Computed values

Crystal & Space group & Method & Result \\
\hline
BaSr2Mg2Ga2 & R-3m & r²SCAN & average Ba Bader charge 1.17 e; average Sr Bader charge 1.18 e; average Mg Bader charge 1.00 e; average Ga Bader charge -2.77 e \\
MgZn2Al2 & I4/mmm & r²SCAN & average Mg Bader charge 1.58 e; average Zn Bader charge -1.49 e; average Al Bader charge 0.70 e \\
YMn2AlO2(BO3)2 & Pc & r²SCAN+U & average Y Bader charge 2.22 e; average Mn Bader charge 1.57 e; average Al Bader charge 2.58 e; average B Bader charge 2.41 e; average O Bader charge -1.60 e \\
orthorhombic Sc5Si4 & Pnma & r²SCAN & average Sc Bader charge 1.47 e; average Si Bader charge -1.84 e \\
tetragonal FeIn(AsO4)2 & I-4m2 & r²SCAN+U & average Fe Bader charge 2.04 e; average In Bader charge 2.14 e; average As Bader charge 2.82 e; average O Bader charge -1.23 e \\
tetragonal Ba6In2Ga & P42/mnm & r²SCAN & average Ba Bader charge 0.92 e; average In Bader charge -1.98 e; average Ga Bader charge -1.55 e \\
tetragonal Ti2AgZn & P4mm & r²SCAN & average Ag Bader charge -0.64 e; average Zn Bader charge -0.38 e \\
triclinic CuRuO3F & P-1 & r²SCAN+U & average Cu Bader charge 1.30 e; average Ru Bader charge 2.13 e; average O Bader charge -0.91 e; average F Bader charge -0.70 e \\
BaRhPtGe2 & I-4m2 & r²SCAN & average Ba Bader charge 1.30 e; average Rh Bader charge -0.40 e; average Pt Bader charge -0.84 e; average Ge Bader charge -0.03 e \\
CeIr2Si2 & I4/mmm & r²SCAN & average Ce Bader charge 1.58 e; average Ir Bader charge -1.48 e; average Si Bader charge 0.68 e \\
tavorite LiCr(PO4)F & - & r²SCAN+U & average Li Bader charge 0.92 e; average Cr Bader charge 2.02 e; average P Bader charge 3.89 e; average O Bader charge -1.52 e; average F Bader charge -0.75 e \\
monoclinic Li2Cu2US4 & C2/m & r²SCAN & average Li Bader charge 0.91 e; average Cu Bader charge 0.45 e; average U Bader charge 2.00 e; average S Bader charge -1.18 e \\
triclinic (HCl)2(Br2) & P-1 & r²SCAN+rVV10 & average H Bader charge 0.35 e; average Br Bader charge -0.02 e; average Cl Bader charge -0.33 e \\
C13H7Cl2FO2 & P21 & r²SCAN+rVV10 & average C Bader charge 0.22 e; average H Bader charge 0.10 e; average O Bader charge -1.20 e; average Cl Bader charge -0.24 e; average F Bader charge -0.68 e \\
monoclinic CsSrHgI5 & C2/c & r²SCAN+rVV10 & average Cs Bader charge 0.84 e; average Sr Bader charge 1.54 e; average Hg Bader charge 0.47 e; average I Bader charge -0.57 e \\
monoclinic C7H6AuCl3N2 & Cc & r²SCAN+rVV10 & average Au Bader charge 0.87 e; average C Bader charge 0.19 e; average N Bader charge -1.21 e; average H Bader charge 0.24 e; average Cl Bader charge -0.41 e \\